Within r²SCAN, the half-Heusler MnPtSn (331) surface (space group F4̄3m, #216) is found to have a surface energy σ of 1.18 J m⁻².
Within r²SCAN, CaCu₄Al₈ (space group I4/mmm, #139) is found to have a shear modulus μ of 75 GPa and an E of 182 GPa.
Within r2SCAN+rVV10, Reuss's bound at 300 K, rock-salt scandium monoantimonide (space group Fm3̄m, #225) is found to have a bulk modulus (Reuss bound) at 300 K calculated with r²SCAN of 69.9 GPa. As measured, it has a bulk modulus of 58 GPa.
La2Zn12Al5 (space group R-3m) was studied in r²SCAN, where its volumetric mass density equals 6.22 g cm⁻³, its E_compound − E_competing phases equals 38 meV/atom, its cohesive energy E_c equals 2.55 eV/atom and its total DOS at the Fermi energy equals 0.32 per eV per atom.
the YAlC (111) surface (space group Cmcm, #63) was studied in r2SCAN+D4, where its WF equals 3.55 eV.
Br at the S position (Br(S)) in BiIn₃S₄ (space group Cc, #9) was studied in a hydrogen-like model (on r2SCAN+rVV10's band mass) (remark: a hydrogen-like estimate), where its HSE06 donor charge transition level below the conduction band minimum equals 0.01 eV and its HSE06 depth of the defect's deepest level from the nearer band edge equals 0.01 eV.
Within r²SCAN, Sc2InSe (space group P63/mmc) is found to have an atomic volume of 22.5 Å³/atom.
YRu₂P₂ (space group I4/mmm, #139) was studied in r²SCAN, where its incompressibility equals 171 GPa.
Within r²SCAN, ZrInAl (space group I4₁/amd, #141) is found to have an elongation of the equilibrium crystal shape of 1, an equilibrium morphology flatness of 1.35, a mean surface energy of the equilibrium morphology of 1.312 J m⁻², a formation energy of a 5-nanometer particle of -0.253 eV/atom and a Wulff shape sphericity Ψ of 0.92.
MgSnAsP (space group I2₁2₁2₁, #24) was studied in DD-RSH-CAM with spin-orbit coupling, where its calculated E_g equals 1.81 eV.
LaVGe₃ (space group P6₃/mmc, #194) was studied in r²SCAN, where its magnetization M equals 0.00 μB per atom.
Within r²SCAN, BaY₇Mo₈F₄₈ (space group R3̄, #148) is found to have a volumetric mass density of 3.58 g cm⁻³, an E_compound − E_competing phases of 69 meV/atom, a cohesive energy E_c of 5.29 eV/atom and a total DOS at the Fermi energy of 0.34 per eV per atom.
the ScWB₃ (131) surface (space group Cmcm, #63) was studied in RPBE, where its RPBE-calculated oxygen adsorption energy ΔE_O* equals -2.29 eV, its CO adsorption energy (RPBE) equals -1.58 eV and its RPBE adsorption energy of O relative to that of CO equals -0.71 eV.
Within r²SCAN, HfNi₂Rh (space group P4/mmm, #123) is found to have an incompressibility of 207 GPa.
Within r²SCAN, Gd2CoGe2 (space group C2/m) is found to have a mean energy for a set of vacant lattice sites of 1.84 eV.
Within HSE06, Cu2Al2Te3Se (space group C2) is found to have a calculated E_g of 2.06 eV.